At the r2SCAN with HSE06 band edges level, a W monovacancy in tetragonal WO3 [#130] (in the growth that favours it most) (remark: The perfect crystal gains by a distortion that a defect or a carrier set off in another calculation, so it is probably unstable at 0 K, and these numbers are for the undistorted form) shows an E_form at the VBM (q = +1) of 5.85 eV, an E_form at the VBM (q = -1) of 8.78 eV and an E_form at the VBM (q = -2) of 10.29 eV. At the r2SCAN with HSE06 band edges level, a Cl-on-O substitution in Sr3O5C [#140] (site 16l at 0.12 0.62 0.33, in the growth that favours it most) shows an E_form at the VBM (q = +1) of -1.12 eV. At the r2SCAN with HSE06 band edges level, a Ba interstitial in ordered Ba0.25Sr0.75O [#65] (in the growth that favours it most) shows an E_form at the VBM (q = +2) of -1.90 eV. At the r2SCAN with HSE06 band edges level, a Rb interstitial in ThRb2F6 [#189] (in the growth that favours it most) (remark: further charges may be stable) shows an E_form at the VBM (q = 0) of 1.74 eV. At the r2SCAN with HSE06 band edges level, a Cl-on-O substitution in scrutinyite-type SnO2 (in the growth that favours it most) (remark: further charges may be stable) shows an E_form at the VBM (q = +1) of -0.68 eV. At the r2SCAN with HSE06 band edges level, Si on V's site in GaVO4 [Cmcm] (in the growth that favours it most) shows an E_form at the VBM (q = 0) of 2.17 eV and an E_form at the VBM (q = -1) of 3.93 eV. According to r2SCAN with HSE06 band edges, a Nb-on-Ti substitution in Ti2Tb2O5S2 [#139] (in the growth that favours it most) (remark: further charges may be stable) has an E_form at the VBM (q = +1) of -1.05 eV and an E_form at the VBM (q = 0) of 0.84 eV. According to r2SCAN with HSE06 band edges, antisite Mg on the Ca sublattice in MgCa4Si2N6 [#70] (site 16g at 0.12 0.12 0.29, in the growth that favours it most) has an E_form at the VBM (q = 0) of 0.66 eV. At the r2SCAN with HSE06 band edges level, a N-on-O substitution in Hf3GeO8 [#121] (site 8i at 0.21 0.21 0.41, in the growth that favours it most) shows an E_form at the VBM (q = +2) of -0.10 eV. According to r2SCAN with HSE06 band edges, Mo on Re's site in Li5ReO6 [C2/m] (in the growth that favours it most) has an E_form at the VBM (q = -1) of 2.59 eV. At the r2SCAN with HSE06 band edges level, a Cr-on-Hf substitution in HfO2 [#29] (in the growth that favours it most) shows an E_form at the VBM (q = -4) of 19.57 eV. According to r2SCAN with HSE06 band edges, a Gd-on-La substitution in orthorhombic InLaO3 (in the growth that favours it most) (remark: further charges may be stable) has an E_form at the VBM (q = 0) of 0.28 eV. At the r2SCAN with HSE06 band edges level, a Nd-on-Ba substitution in orthorhombic BaSi2O5 (in the growth that favours it most) (remark: further charges may be stable) shows an E_form at the VBM (q = +1) of -3.55 eV and an E_form at the VBM (q = -1) of 9.37 eV. According to r2SCAN with HSE06 band edges, W vacancy in Ba3W2O9 [R-3c] (in the growth that favours it most) has an E_form at the VBM (q = +4) of 0.39 eV, an E_form at the VBM (q = +3) of 1.08 eV, an E_form at the VBM (q = +2) of 2.04 eV, an E_form at the VBM (q = +1) of 3.40 eV, an E_form at the VBM (q = 0) of 5.11 eV and an E_form at the VBM (q = -1) of 7.19 eV. According to r2SCAN with HSE06 band edges, antisite Pt on the Ca sublattice in SnPtCa2O6 [#14] (in the growth that favours it most) (remark: further charges may be stable) has an E_form at the VBM (q = +2) of 0.10 eV. At the r2SCAN with HSE06 band edges level, a Mn-on-Ga substitution in Ga5P3Se3 [#25] (site 2g at 0 0.34 0.01, in the growth that favours it most) shows an E_form at the VBM (q = 0) of 0.71 eV and an E_form at the VBM (q = -1) of 1.23 eV. According to r2SCAN+rVV10 with HSE06 band edges, a Mn-on-Bi substitution in BiTeI [#11] (in equilibrium with the phases into which the crystal would decompose) has an E_form at the VBM (q = +1) of 0.64 eV and an E_form at the VBM (q = 0) of 0.99 eV. According to r2SCAN with HSE06 band edges, a Ti interstitial in normal spinel TiMg2O4 (in the growth that favours it most) has an E_form at the VBM (q = +1) of -1.17 eV and an E_form at the VBM (q = 0) of 3.69 eV. At the r2SCAN with HSE06 band edges level, an O-on-P substitution in MnP4 [#9] (site 4a at 0.2 0.25 0.44, in the growth that favours it most) shows an E_form at the VBM (q = +1) of 1.91 eV and an E_form at the VBM (q = 0) of 2.74 eV. According to r2SCAN with HSE06 band edges, a Si-on-vanadium substitution in alpha-V2Zn2O7 [#15] (in the growth that favours it most) has an E_form at the VBM (q = +2) of 0.81 eV, an E_form at the VBM (q = 0) of 2.14 eV and an E_form at the VBM (q = -1) of 3.32 eV. At the r2SCAN with HSE06 band edges level, Nb on Te's site in Ba4Nb2TeO12 [R3m] (in the growth that favours it most) shows an E_form at the VBM (q = -1) of 2.27 eV. At the r2SCAN with HSE06 band edges level, a W-on-Ta substitution in M-type TaLuO4 [#15] (in the growth that favours it most) shows an E_form at the VBM (q = +1) of -3.46 eV, an E_form at the VBM (q = 0) of 0.48 eV and an E_form at the VBM (q = -1) of 5.15 eV. According to r2SCAN with HSE06 band edges, a vanadium-on-Mo substitution in MoO3 [#33] (in the growth that favours it most) has an E_form at the VBM (q = +3) of -2.66 eV, an E_form at the VBM (q = +2) of -1.30 eV and an E_form at the VBM (q = -1) of 2.98 eV. According to r2SCAN with HSE06 band edges, antisite Ba on the Hf sublattice in Hf2Ba3O7 [#139] (in the growth that favours it most) has an E_form at the VBM (q = 0) of 4.24 eV, an E_form at the VBM (q = -1) of 6.11 eV and an E_form at the VBM (q = -2) of 7.81 eV.